First-principles data

| Formula | Space group | Case | Method | Remark | Result |
|---|---|---|---|---|---|
| Ru2Al3 | I4/mmm | Y substitutional on Al (YAl), the lowest of the inequivalent sites | optB86b-vdW on r²SCAN geometries | not checked against measurements | solution energy (against bulk Y and bulk Al) 1.23 eV |
| 4-atom Mg cluster on TiN(111) terminated by a complete F layer at the positions of the next N layer | - | unreacted with the surface | PBEsol | the same calculation in r2SCAN+rVV10 missed its lab check; an idealized termination | energy of the heaped or upright form less the flat-lying form 0.02 eV |
| interstitial B in amorphous W39Si23N38 | - | relaxed from the largest voids, mean over sites | RPBE on r²SCAN geometries | not checked against measurements; a learned potential made the glass | solution energy (against bulk B) -0.04 eV |
| gaseous CF3CH2I | - | name: 1,1,1-trifluoro-2-iodoethane | G0W0@ωB97X-D3(BJ)//ωB97X-D3(BJ) | - | binding energy of occupied level 7 (counted from the highest, with levels of like energy grouped) 16.5 eV; binding energy of occupied level 8 (counted from the highest, with levels of like energy grouped) 17.1 eV; binding energy of occupied level 9 (counted from the highest, with levels of like energy grouped) 17.1 eV; binding energy of occupied level 10 (counted from the highest, with levels of like energy grouped) 19.0 eV |
| ZrSiO4 in non-crystalline form | - | reaction Si-O + NH3 → Si-NH2 + H-O of one molecule with one Si-O bond, at one 1.64 Å bond picked as typical, with the attacked Si bonded to 4 O, and the leaving O to 1 Si and 2 Zr at angles of 113° and 132° to the bond, at the transition state | r²SCAN+rVV10 | a learned potential made the glass; other bonds change too | distance from the attacked Si to the leaving O 1.72 Å; distance from the attacked Si to the molecule's N 2.40 Å; distance from the molecule's N to the transferred H 2.35 Å; distance from the leaving O to the transferred H 1.04 Å |
| single F atom on free-standing single-layer 1H-WSe2 with a monovacancy in the upper Se plane | - | where it lands from below | r²SCAN+rVV10 | - | calculated gap between the filled and empty levels at Γ (in a periodic sheet of 80 atoms) 0.58 eV |
| ZnF2(101) | - | reaction Zn* + 2 F* + Hacac(g) → Zn vacancy + ZnF(acac)(g) + HF(g) at a top Zn atom (originally bonded to 5 F), 1.32 nm² cell | RPBE//r²SCAN+rVV10 | r2SCAN+rVV10 missed its lab check on which materials etch | overall reaction energy per atom removed 1.79 eV |
| hexagonal lanthanum oxide | P-3m1 | Ge substitutional on La (GeLa), charge 0, spin 1/2, about C3v symmetry, nucleus: La with 7 O at 2.35 to 2.67 Å, 3.48 Å from the atom with the most spin, mean of 3 alike | r²SCAN on HSE06 geometries | this charge is never the stable one; the isotropic part lacks core polarization | isotropic ¹³⁹La hyperfine coupling a 16.1 MHz; axial ¹³⁹La hyperfine coupling b (A∥ = a + 2b) 0.71 MHz |
| GaAl7N8 | Cm | Er on Al's site, an ordered alloy, on the 2a site with 4 N neighbours at a mean 1.90 Å | r²SCAN with HSE06 band edges + a polaron self-interaction correction | the host's gap may be too narrow; 4f levels left out | transition level above valence band (+1/0) 0.42 eV; transition level below conduction band (+1/0) 4.81 eV |
| (111) surface of germanium with every outermost atom terminated by a single hydrogen atom | - | etch step (*Ge)SiF3 + HCl(g) → *GeH + SiClF3(g) (HCl breaking the last Si-Ge back bond), 1.25 nm² cell | HSE06-D3(BJ)//r²SCAN+rVV10 | not checked against measurements | adsorption energy before reaction (negative if bound) -0.22 eV; reaction energy (from the separated reactants to the separated products) -0.40 eV; reaction energy (from the separated reactants to the adsorbed products, before desorption) -0.65 eV; desorption energy of the gaseous product 0.26 eV |
| bare monoclinic HfO2(-111) | - | reaction N2H4 → NHNH2* + H* (dissociative adsorption), 1.31 nm² cell | r²SCAN+rVV10 | - | H-O distance at the transition state (a bond that the reaction forms) 1.10 Å; N-Hf distance at the transition state (a bond that the reaction forms) 2.27 Å; H-N distance at the transition state (a bond that the reaction breaks) 1.42 Å |
| amorphous Y2Si2O7 | - | one N2 molecule | r²SCAN+rVV10 | not checked against measurements; a learned potential made the glass; in some cells a lower path may be missing | barrier to permeation (highest point of the easiest path through the glass, relative to the free gas, median over 5 cells) 3.22 eV; barrier to permeation with zero-point energy (highest point of the easiest path through the glass, relative to the free gas, median over 5 cells) 3.29 eV; barrier to diffusion (highest point of the easiest path through the glass, relative to the lowest site, median over 5 cells) 2.74 eV; barrier to diffusion with zero-point energy (highest point of the easiest path through the glass, relative to the lowest site, median over 5 cells) 2.74 eV |
| beta-silicon carbide | - | B–vacancy complex (BC–VC), 3C polytype, charge 0, spin 1/2, about Cs symmetry, nucleus: C with 4 Si at 1.86 to 1.89 Å, 3.72 Å from the atom with the most spin, mean of 2 alike | r²SCAN on HSE06 geometries | in a test radical the isotropic part was over 25% off the all-electron value | isotropic ¹³C hyperfine coupling a 18.1 MHz; axial ¹³C hyperfine coupling b (A∥ = a + 2b) 2.84 MHz |
| SrZrO3-based perovskite alloy with 1 Mg on the Zr sublattice and 2 La on the Sr sublattice per 8 formula units | - | lowest arrangement found, stress-free, space group P1, pseudocubic axes a ≤ b ≤ c | LDA | not checked against measurements; the cell is polar, so this may be a frozen ferroelectric's response; includes local shifts around the defects | ionic polarization from formal charges 4.2 μC/cm² |
| amorphous Ga-Zn oxide (Ga:Zn = 1:1) | - | O atom (neighbours Ga at 1.85 Å (which has 4 O), Ga at 1.91 Å (4 O), Zn at 2.11 Å (4 O); 1.55 Å from the defect) at an O vacancy (charge +2; the missing O was bonded to 2 Ga and 2 Zn; nearest metals Ga at 1.8 Å, Ga at 2.0 Å, Zn at 2.1 Å, Zn at 2.6 Å and Zn at 3.4 Å) | HSE06 ΔSCF on r²SCAN geometries | not checked against measurements; a learned potential made the glass; without the cell's charged background, about 0.2 eV higher per unit of positive charge | core-level O 1s binding-energy shift (relative to its element's mean in the defect-free film) 0.60 eV |
| amorphous gallium-zinc oxide (2:1 Ga:Zn) | - | Zn atom (bonded to 4 O; 3.13 Å from the defect) at interstitial H (charge -1; as H on metal; nearest metals Ga at 1.6 Å, Ga at 2.7 Å, Zn at 3.0 Å, Zn at 3.0 Å and Ga at 3.1 Å) | r2SCAN | not checked against measurements; a learned potential made the glass; usually not the lowest form at this charge; without the cell's charged background, about 0.2 eV higher per unit of positive charge; with the core hole its sign may differ | initial-state Zn 1s binding-energy shift (relative to its element's mean in the defect-free film) -0.02 eV; initial-state Zn 1s binding-energy shift (relative to the same atom without the defect) -0.06 eV |
| α-quartz germanium dioxide | - | vacancy–H complex (V_{O}–H_{i}), charge -1, C2 symmetry, local vibrational mode: the 3rd highest of 4, mostly of atoms other than the defect's H, in a phonon gap | HSE06 at r²SCAN's lattice | its lab check passed, but had no case like this; the structure may be metastable in r2SCAN | harmonic wavenumber 420 cm-1 |
| gas-phase formation of Co(OOH)Cl and HCl from CoCl2 and H2O2 by protonolysis | - | - | ωB97X-D3(BJ) | - | Co-Cl distance (reacting bond in the first reactant) 2.09 Å; Co-Cl Mayer bond order (reacting bond in the first reactant) 1.13; Hirshfeld charge on the Co in the first reactant 0.44 e; H-O distance (reacting bond in the second reactant) 0.97 Å; H-O Mayer bond order (reacting bond in the second reactant) 0.98 |
| dimerized Si(100)-(2×1) with one terminal Si-H bond per dimer atom | - | etch step (*Si)2(*SiH)SiH + H(g) → (*Si)(*SiH)SiH2 + *Si• (H• breaking the Si-Si back bond; biaxially strained by +2%), 1.23 nm² cell | RPBE//r²SCAN+rVV10 | not checked against measurements | reaction energy (from the separated reactants to the product) -0.89 eV |
| amorphous indium-zinc oxide (1:1 In:Zn) | - | O atom (bonded to 3 In and 1 Zn; to 4 In without the defect; 2.15 Å from the defect) at an O vacancy (charge +2; the missing O was bonded to 3 In and 1 Zn; nearest metals Zn at 1.8 Å, In at 2.5 Å, In at 2.7 Å, In at 2.7 Å and Zn at 3.0 Å) | HSE06 on r²SCAN geometries | such values missed their lab check; a learned potential made the glass; includes a lasting rearrangement of the glass; the sign means little, as η is near 1 | quadrupole coupling C_Q of ¹⁷O 1.24 MHz |
| amorphous In-Ga-Zn-O (In:Ga:Zn = 3:1:2) | - | In atom (with a share of the trapped electrons; neighbours O at 2.10, 2.14, 2.21 and 2.22 Å; nearest metal Zn at 3.10 Å; 1.92 Å from the defect) at an O vacancy (charge 0; the missing O was bonded to 3 In; nearest metals In at 1.9 Å, In at 1.9 Å, In at 2.3 Å, Zn at 3.5 Å and Zn at 3.5 Å) | r2SCAN | not checked against measurements; a learned potential made the glass; with the core hole its sign may differ | initial-state In 1s binding-energy shift (relative to its element's mean in the defect-free film) 0.37 eV; initial-state In 1s binding-energy shift (relative to the same atom without the defect) 0.52 eV |
| CuCl2(001) | - | ligand transfer Cl* + Sn(acac)2 → acac* + SnCl(acac), which hands acac to a top Cu atom (originally bonded to 4 Cl), 1.67 nm² cell | r²SCAN+rVV10 | this method missed its lab check on barriers; a lower magnetic state may exist; a lower path may exist; a spin crossing wasn't calculated; its electronic state is in doubt; no saddle was found; the gas is oxidised by the surface as it binds; the product has a lower form | activation barrier (from the adsorbed state) 4.02 eV |
| HfCp2Cl2 adsorbed on hydroxylated monoclinic ZrO2(-111), with 4.5 bridging OH per nm² | - | coverage 0.75 per nm², intact | r²SCAN+rVV10 | partly dissociated, with a bond stretched by over 18%; at best metastable, as a reacted form is lower in r2SCAN+rVV10; a bond of the surface opens | net Bader charge on the adsorbate -0.09 e; vacuum level shift on adsorption 0.20 eV |
| bond scission in CH3OH* to give CH3* and OH* on Ru(0001) with a pre-existing C2H5 adlayer of density 5.9 nm⁻² | - | 1.02 nm² cell | rev-vdW-DF2 | this method missed its lab check on clean surfaces' barriers; the program warned about an electronic state; a lower path, on which other bonds change too, may exist; it binds differently on the clean surface | energy of the transition state less that on the clean surface, both relative to the gas 0.98 eV |